DFT results

With RS-DDH, we obtain for a neutral K vacancy in KCuS (space group P63/mmc) (24-atom cell) (remark: doubtful: the moment doesn't fit the electron count, so bands are partly filled on this k-mesh) a computed largest eigenvalue gap in the neighborhood of the Fermi level of 1.396 eV, a computed highest occupied to lowest unoccupied eigenvalue gap of 0.000 eV, a total spin moment ms of the cell of 0.500 μ_B and a maximum local spin moment of 0.033 μ_B. With DFT (PBEsol), we obtain for substitutional silver on the cadmium site (AgCd) in BeCdGe₂P₄ (space group I-4) (1 in 5) a computed largest eigenvalue gap in the neighborhood of the Fermi level of 0.787 eV and a computed highest occupied to lowest unoccupied eigenvalue gap of 0.000 eV. Calculations on Zn₃STe₂ (space group P6₃mc) with M05 yield a computed largest eigenvalue gap in the neighborhood of the Fermi level of 2.111 eV and a computed highest occupied to lowest unoccupied eigenvalue gap of 2.111 eV. Calculations on KAs₄O₆Br (space group P6/mmm) with DD-RSH-CAM yield a computed largest eigenvalue gap in the neighborhood of the Fermi level of 5.472 eV and a computed highest occupied to lowest unoccupied eigenvalue gap of 5.472 eV. With HSE06 hybrid DFT, we obtain for substitutional tin on the bismuth site (SnBi) (site 1 of 3) in Bi₄Se₃O₄ (space group Amm2) (8.33% Sn) a computed largest eigenvalue gap in the neighborhood of the Fermi level of 1.167 eV and a computed highest occupied to lowest unoccupied eigenvalue gap of 0.000 eV. Calculations on Zn2SeTe (space group P3m1) with HSE06 hybrid DFT yield a computed largest eigenvalue gap in the neighborhood of the Fermi level of 1.467 eV and a computed highest occupied to lowest unoccupied eigenvalue gap of 1.467 eV. When ZnSe0.5Te0.5 (alloy, F-43m) is measured, the band gap is 2.3 eV. With HSE06 hybrid DFT, we obtain for substitutional tin on the indium site (SnIn) in ordered In₀.₂₅Ga₀.₅Al₀.₂₅As (space group Amm2) (1 in 8) a computed largest eigenvalue gap in the neighborhood of the Fermi level of 1.088 eV and a computed highest occupied to lowest unoccupied eigenvalue gap of 0.000 eV. With HSE06 hybrid DFT, we obtain for Ga₇SeN₈ (space group Cm) (close pair) a computed largest eigenvalue gap in the neighborhood of the Fermi level of 1.988 eV, a computed highest occupied to lowest unoccupied eigenvalue gap of 1.988 eV and a pairwise interaction energy ΔE_int (positive = repulsive) of -1.234 eV. Calculations on a neutral native mercury interstitial (Hgᵢ) in MgHgZn₄Te₆ (space group Cm) (36-atom cell) with HSE06 hybrid DFT yield a computed largest eigenvalue gap in the neighborhood of the Fermi level of 1.328 eV and a computed highest occupied to lowest unoccupied eigenvalue gap of 1.328 eV. With DFT (PBEsol), we obtain for substitutional bismuth on the lead site (BiPb) in FrPbF₃ (space group R3c) (1 in 6) a computed largest eigenvalue gap in the neighborhood of the Fermi level of 1.903 eV and a computed highest occupied to lowest unoccupied eigenvalue gap of 0.338 eV. With B1WC, we obtain for substitutional lead on the antimony site (PbSb) in SrCaSb (space group I4/mmm) (1 in 10) (remark: doubtful) a computed largest eigenvalue gap in the neighborhood of the Fermi level of 0.492 eV and a computed highest occupied to lowest unoccupied eigenvalue gap of 0.492 eV. Calculations on substitutional bromine on the sulfur site (BrS) (3-fold site) in Bi₄As₂S₃ (space group P-3m1) (1 in 12) with HSE06+D3(BJ) yield a computed largest eigenvalue gap in the neighborhood of the Fermi level of 0.788 eV and a computed highest occupied to lowest unoccupied eigenvalue gap of 0.000 eV.